Computed values

crystal  system  functional  remark  result
hydroxylated α-cristobalite SiO2(101) (4.9 OH/nm², single silanols)  etch step (*O)3GeF + H2O(g) → (*O)2GeF(OH) + *OH (H2O breaking the Ge-O back bond; Ge in place of the reacting Si atom), 1.63 nm² supercell  HSE06-D3(BJ)//r²SCAN+rVV10  -  calculated gap of the thin slab with its surface states (before the step) 7.53 eV; highest occupied level of the slab (before the step, relative to vacuum) -9.20 eV; lowest unoccupied level of the slab (before the step, relative to vacuum) -1.67 eV; calculated gap of the thin slab with its surface states (at the transition state) 7.26 eV; calculated gap of the thin slab with its surface states (with the products adsorbed) 7.28 eV
Cl-Si(100) surface (2×1, 1 Cl on each dimer atom)  etch step (*Si)2(*SiCl)SnCl + HCl(g) → (*Si)(*SiCl)SnCl2 + *SiH (HCl breaking the Sn-Si back bond; Sn in place of the reacting Si atom), 1.18 nm² supercell  HSE06-D3(BJ)//r²SCAN+rVV10  its k-points omit Γ, so the gap may be too wide  calculated gap of the thin slab with its surface states (before the step) 1.92 eV; highest occupied level of the slab (before the step, relative to vacuum) -6.58 eV; lowest unoccupied level of the slab (before the step, relative to vacuum) -4.66 eV; calculated gap of the thin slab with its surface states (at the transition state) 1.77 eV; calculated gap of the thin slab with its surface states (with the products adsorbed) 2.01 eV
amorphous Si3N4 surface bearing 4.3 fluorine atoms and 4.3 NH groups per square nanometer  etch step F2(g) → F (on a further H) + F (on a further N), with the surface's N-H parted, which frees HF (the first reaction of F2 near the Si-N back bond of (*N)3SiF), at a site with one N that starts bonded to Si at 1.74, Si at 1.77 and Si at 1.79 Å, 1.16 nm² cell  HSE06-D3(BJ)//r²SCAN+rVV10  one patch of a glass that a learned potential made; one site of one small amorphous model; the surface is metastable, as it has a lower form  calculated gap of the thin slab with its surface states (before the step) 4.97 eV; highest occupied level of the slab (before the step, relative to vacuum) -6.93 eV; lowest unoccupied level of the slab (before the step, relative to vacuum) -1.96 eV